First-principles data

Calculations on substitutional Sn complexed with substitutional In in Si-I (charge 0, spin 1/2, about C3v symmetry, nucleus: Si with 4 Si at 2.34 to 2.36 Å, 6.14 Å from the atom with the most spin, mean of 3 alike) with DD-PBE0 on HSE06 geometries (remark: the isotropic part lacks core polarization) yield an isotropic ²⁹Si hyperfine parameter A_iso of -6.71 MHz and an anisotropic HF interaction constant b for ²⁹Si (defined by A∥ = a + 2b) of -3.71 MHz.
Calculations on an interstitial W atom in 4H-SiC in #186 (4H polytype, charge +3, spin 1/2, about Cs symmetry, nucleus: Si with 4 C at 1.77 to 2.04 Å and 1 W at 2.33 Å, 2.33 Å from the atom with the most spin, mean of 2 alike) with hybrid DFT (HSE06) (remark: the isotropic part lacks core polarization) yield an isotropic ²⁹Si hyperfine parameter A_iso of 17.9 MHz and an anisotropic HF interaction constant b for ²⁹Si (defined by A∥ = a + 2b) of -1.75 MHz.
Calculations on a substitutional Al impurity at the Si site complexed with a substitutional Al impurity at the Si site in α-quartz SiO2 (charge -1, spin 1/2, about C1 symmetry, nucleus: Si with 4 O at 1.58 to 1.62 Å, 3.47 Å from the atom with the most spin) with r2SCAN on HSE06 geometries (remark: the isotropic part lacks core polarization) yield an isotropic ²⁹Si hyperfine parameter A_iso of 1.24 MHz and an anisotropic HF interaction constant b for ²⁹Si (defined by A∥ = a + 2b) of -0.33 MHz.
Calculations on a substitutional Cr impurity at the Si site in β-Si3N4 in #176 (charge -2, spin 2, about Cs symmetry, nucleus: Si with 4 N at 1.64 to 1.76 Å, 3.08 Å from the atom with the most spin, mean of 2 alike) with r2SCAN on HSE06 geometries (remark: the isotropic part lacks core polarization) yield an isotropic ²⁹Si hyperfine parameter A_iso of -8.63 MHz and an anisotropic HF interaction constant b for ²⁹Si (defined by A∥ = a + 2b) of -0.47 MHz.